Simulation summary

Cd2Zn2SeTe3 [Pmm2] by HSE06 hybrid DFT → energy per atom referenced to the Fmm2 atomic arrangement 2.572 meV per atom
AtI3N4Zr4 [P-1, no. 2] by SOGGA (remark: doubtful: it includes the strain energy of another functional's geometry) → energy per atom referenced to the Fmm2 atomic arrangement 0.087 meV per atom
AgHg2InS2Se2 [P1, no. 1] by MS1 (remark: doubtful: it includes the strain energy of another functional's geometry) → energy per atom referenced to the Fmm2 atomic arrangement -0.322 meV per atom
Ag2CdS2Se2Sn [Ama2, no. 40] by WC (remark: doubtful: it includes the strain energy of another functional's geometry) → energy per atom referenced to the Fmm2 atomic arrangement 82.14 meV per atom
Cu2HgS2Se2Sn [Ama2, no. 40] by HSE06 hybrid DFT (remark: doubtful: it includes the strain energy of another functional's geometry) → energy per atom referenced to the Fmm2 atomic arrangement 21.71 meV per atom
Hg3PbS2Se2 [Pmm2, no. 25], chemically ordered, Amm2 by rev-vdW-DF2 (remark: doubtful: it includes the strain energy of another functional's geometry) → energy per atom referenced to the Fmm2 atomic arrangement 8.517 meV per atom
Ag2SnSiTe4 [P1] by GGA-PBEsol → energy per atom referenced to the Fmm2 atomic arrangement 39.50 meV per atom
Cu2GeHgSe2Te2 [Amm2, no. 38] by r2SCAN meta-GGA → energy per atom referenced to the Fmm2 atomic arrangement 2.662 meV per atom
Ag2S2SiTe2Zn [C2, no. 5] by GGA-PBEsol → energy per atom referenced to the Fmm2 atomic arrangement -5.045 meV per atom